Simulation summary

AsIn, Er on the In site, each chemical potential set to the energy per atom of the pure element by rev-vdW-DF2 with HSE06 band edges (remark: the guest's 4f shell is frozen; not checked against measurements) → formation energy (E_F = E_g/2) -0.98 eV, most stable charge state with the Fermi level at midgap 0.00 e
InP, Ge on the In site, each chemical potential set to the energy per atom of the pure element by r2SCAN+rVV10 with HSE06 band edges (remark: not checked against measurements) → formation energy (E_F = E_g/2) 0.81 eV, most stable charge state with the Fermi level at midgap 1 e
ferroelectric LiNbO3 in R3c, Na interstitial defect, each chemical potential set to the energy per atom of the pure element by r2SCAN with HSE06 band edges (remark: a lower state may be missing; the guest may have taken a host atom's site; not checked against measurements) → formation energy (E_F = E_g/2) -1.71 eV, most stable charge state with the Fermi level at midgap 1 e
zinc-blende BP, W interstitial defect, each chemical potential set to the energy per atom of the pure element by rev-vdW-DF2 with HSE06 band edges (remark: a lower state may be missing; not checked against measurements) → formation energy (E_F = E_g/2) 6.91 eV, most stable charge state with the Fermi level at midgap 0.00 e
GaN, Au on the Ga site, each chemical potential set to the energy per atom of the pure element by rev-vdW-DF2 with HSE06 band edges (remark: not checked against measurements) → formation energy (E_F = E_g/2) 6.24 eV, most stable charge state with the Fermi level at midgap 0.00 e
sinoite (N2OSi2), Pt interstitial defect, each chemical potential set to the energy per atom of the pure element by hybrid DFT (HSE06) (remark: a lower state may be missing; a hybrid suits this metal reservoir poorly; not checked against measurements) → formation energy (E_F = E_g/2) 4.30 eV, most stable charge state with the Fermi level at midgap 0.00 e, formation energy at the VBM for charge state +2 0.40 eV, formation energy at the VBM for charge state +1 1.77 eV, formation energy at the VBM for charge state 0 4.30 eV, formation energy at the VBM for charge state -2 13.29 eV
α-AlF3 in R-3c, C on F's site, with the pure elements as reservoirs by hybrid DFT (HSE06) (remark: not checked against measurements) → formation energy (E_F = E_g/2) 11.18 eV, most stable charge state with the Fermi level at midgap 0.00 e, formation energy at the VBM for charge state +3 -0.96 eV, formation energy at the VBM for charge state +2 2.38 eV, formation energy at the VBM for charge state +1 6.16 eV, formation energy at the VBM for charge state 0 11.18 eV
2H-Se2W, Sr on the W site, each chemical potential set to the energy per atom of the pure element by rev-vdW-DF2 with HSE06 band edges (remark: not converged with the cell's size; not checked against measurements) → formation energy (E_F = E_g/2) 2.22 eV, most stable charge state with the Fermi level at midgap -1 e
alpha-N4Si3 in P31c, K on the Si site, 6c Wyckoff site, 4 N neighbors at an average of 1.74 Å, chemical potentials referenced to the elemental phases (Δμ_i = 0) by r2SCAN with HSE06 band edges (remark: not converged with the cell's size; not checked against measurements) → formation energy (E_F = E_g/2) 6.83 eV, most stable charge state with the Fermi level at midgap -1 e
monoclinic As2Te3, Si interstitial defect, each chemical potential set to the energy per atom of the pure element by r2SCAN+rVV10 with HSE06 band edges (remark: a lower state may be missing; not checked against measurements) → formation energy (E_F = E_g/2) 0.79 eV, most stable charge state with the Fermi level at midgap 2 e
h-BN in P63/mmc, interstitial C, with the pure elements as reservoirs by r2SCAN+rVV10 with HSE06 band edges (remark: a lower state may be missing; not checked against measurements) → formation energy (E_F = E_g/2) 6.67 eV, most stable charge state with the Fermi level at midgap -1 e
α-O2Te in P41212, Nb on the Te site, each chemical potential set to the energy per atom of the pure element by rev-vdW-DF2 with HSE06 band edges (remark: not checked against measurements) → formation energy (E_F = E_g/2) -4.71 eV, most stable charge state with the Fermi level at midgap 1 e
3C-SiC in F-43m, Er on Si's site, with the pure elements as reservoirs by r2SCAN with HSE06 band edges (remark: not converged with the cell's size; the guest's 4f shell is frozen; not checked against measurements) → formation energy (E_F = E_g/2) 4.13 eV, most stable charge state with the Fermi level at midgap -1 e
Al3N4Y in Cm, Zr on the Al site, alloy with ordered site occupancy, 2a crystallographic site with 4 adjacent nitrogen atoms, 1.95 Å away on average, μ_i set to the energy per atom of each pure element by rev-vdW-DF2 with HSE06 band edges (remark: not checked against measurements) → formation energy (E_F = E_g/2) -0.74 eV, most stable charge state with the Fermi level at midgap 1 e
monoclinic O2Zr in P21/c, Au on the Zr site, each chemical potential set to the energy per atom of the pure element by r2SCAN with HSE06 band edges (remark: not checked against measurements) → formation energy (E_F = E_g/2) 11.57 eV, most stable charge state with the Fermi level at midgap -1 e
hexagonal La2O3 in P-3m1, Rh on La's site, with the pure elements as reservoirs by hybrid DFT (HSE06) (remark: a hybrid suits this metal reservoir poorly; not checked against measurements) → formation energy (E_F = E_g/2) 7.63 eV, most stable charge state with the Fermi level at midgap -1 e, formation energy at the VBM for charge state +5 3.19 eV, formation energy at the VBM for charge state +2 5.45 eV, formation energy at the VBM for charge state 0 8.08 eV, formation energy at the VBM for charge state -1 10.27 eV
CuAu-ordered AlAs2Ga in P-4m2, Bi on the Ga site, chemically ordered alloy, elemental reservoirs (Δμ_i = 0 for all species) by r2SCAN with HSE06 band edges (remark: not checked against measurements) → formation energy (E_F = E_g/2) 2.39 eV, most stable charge state with the Fermi level at midgap 0.00 e
rhombohedral Sb2Te3 in R-3m, Ta on the Sb site, each chemical potential set to the energy per atom of the pure element by rev-vdW-DF2 with HSE06 band edges (remark: an unsure finite-size correction; not checked against measurements) → formation energy (E_F = E_g/2) 0.47 eV, most stable charge state with the Fermi level at midgap 2 e
tellurobismuthite (Bi2Te3), As on the Te site, 6c site, nearest neighbors 3 Bi + 2 Te, mean bond length 3.36 Å, elemental reservoirs with Δμ = 0 by rev-vdW-DF2 with HSE06 band edges (remark: not checked against measurements) → formation energy (E_F = E_g/2) 0.67 eV, most stable charge state with the Fermi level at midgap -1 e
cubic diamond (C), Sn on a lattice site, each chemical potential set to the energy per atom of the pure element by rev-vdW-DF2 with HSE06 band edges (remark: not converged with the cell's size; not checked against measurements) → formation energy (E_F = E_g/2) 13.91 eV, most stable charge state with the Fermi level at midgap 0.00 e
Al7InN8 in Cm, Li interstitial defect, chemically ordered alloy, elemental reservoirs (Δμ_i = 0 for all species) by r2SCAN with HSE06 band edges (remark: a lower state may be missing; not checked against measurements) → formation energy (E_F = E_g/2) 0.47 eV, most stable charge state with the Fermi level at midgap 1 e
AlSb, Ru on the Al site, each chemical potential set to the energy per atom of the pure element by hybrid DFT (HSE06) (remark: a hybrid suits this metal reservoir poorly; not checked against measurements) → formation energy (E_F = E_g/2) 2.38 eV, most stable charge state with the Fermi level at midgap 0.00 e, formation energy at the VBM for charge state +1 1.87 eV, formation energy at the VBM for charge state 0 2.38 eV, formation energy at the VBM for charge state -1 3.46 eV, formation energy at the VBM for charge state -2 4.63 eV
2H-MoSe2, W on the Mo site, each chemical potential set to the energy per atom of the pure element by hybrid DFT (HSE06) (remark: a hybrid suits this metal reservoir poorly; not checked against measurements) → formation energy (E_F = E_g/2) 0.35 eV, most stable charge state with the Fermi level at midgap 0.00 e, formation energy at the VBM for charge state 0 0.35 eV
Aurivillius-phase Bi2O9SrTa2 in Cmc21, K on the Bi site, each chemical potential set to the energy per atom of the pure element by r2SCAN with HSE06 band edges (remark: not checked against measurements) → formation energy (E_F = E_g/2) 0.12 eV, most stable charge state with the Fermi level at midgap -2 e
anatase O2Ti, Si interstitial defect, each chemical potential set to the energy per atom of the pure element by rev-vdW-DF2 with HSE06 band edges (remark: a lower state may be missing; not checked against measurements) → formation energy (E_F = E_g/2) -6.74 eV, most stable charge state with the Fermi level at midgap 4 e
alpha-OSn, As interstitial defect, each chemical potential set to the energy per atom of the pure element by r2SCAN+rVV10 with HSE06 band edges (remark: an unsure finite-size correction; a lower state may be missing; not checked against measurements) → formation energy (E_F = E_g/2) 2.81 eV, most stable charge state with the Fermi level at midgap 0.00 e
SeZn, Y on the Zn site, each chemical potential set to the energy per atom of the pure element by r2SCAN with HSE06 band edges (remark: not checked against measurements) → formation energy (E_F = E_g/2) -1.86 eV, most stable charge state with the Fermi level at midgap 1 e
sapphire (Al2O3), Br on the O site, each chemical potential set to the energy per atom of the pure element by r2SCAN with HSE06 band edges (remark: not checked against measurements) → formation energy (E_F = E_g/2) 9.15 eV, most stable charge state with the Fermi level at midgap 1 e
ζ-Nb2O5, W on the Nb site, each chemical potential set to the energy per atom of the pure element by rev-vdW-DF2 with HSE06 band edges (remark: not checked against measurements) → formation energy (E_F = E_g/2) 1.00 eV, most stable charge state with the Fermi level at midgap 1 e
beta-Ga2O3 in C2/m, Be on the Ga site, 4i site, CN = 4 (O), d_avg = 1.85 Å, each μ equal to that of the pure element by rev-vdW-DF2 with HSE06 band edges (remark: not checked against measurements) → formation energy (E_F = E_g/2) -0.20 eV, most stable charge state with the Fermi level at midgap -1 e
c-In2O3, La on the In site, at the 24d position, 6 × O at ⟨d⟩ = 2.19 Å, all Δμ = 0 relative to the elements by r2SCAN with HSE06 band edges (remark: not checked against measurements) → formation energy (E_F = E_g/2) -3.56 eV, most stable charge state with the Fermi level at midgap 0.00 e
AlN, Pd on the Al site, each chemical potential set to the energy per atom of the pure element by hybrid DFT (HSE06) (remark: a hybrid suits this metal reservoir poorly; not checked against measurements) → formation energy (E_F = E_g/2) 6.96 eV, most stable charge state with the Fermi level at midgap -1 e, formation energy at the VBM for charge state +2 5.99 eV, formation energy at the VBM for charge state +1 6.14 eV, formation energy at the VBM for charge state 0 7.28 eV, formation energy at the VBM for charge state -1 9.76 eV